{"compound": "fcc Cu(110)/rhombohedral BaTiO₃(11-20)", "method": "r2SCAN+rVV10", "remark": "this method failed a lab check: work of separation", "work of separation [J/m2]": 1.03}
{"compound": "AlSiP", "space_group": "P3m1, No. 156", "system": "spin polarization neglected", "method": "r²SCAN", "crystal density [g cm⁻³]": 2.33, "E_coh per atom [eV per atom]": 4.35}
{"compound": "hexagonal Zr(0001) contact on mullite-type Bi₂Al₄O₉(010), coincidence cell 4", "method": "r2SCAN+rVV10 with HSE06 band edges", "remark": "this method failed a lab check: a barrier's change between two metals on one substrate", "n-SBH [eV]": 0.0314, "p-SBH [eV]": 3.83}
{"compound": "a-Si₀.₈Ta₀.₂O₁.₂₈N₀.₅₅–GaN interface", "method": "r2SCAN with hybrid band edges", "remark": "a learned potential made the glass", "VBO (GaN relative to Si₀.₈Ta₀.₂O₁.₂₈N₀.₅₅) [eV]": 0.862}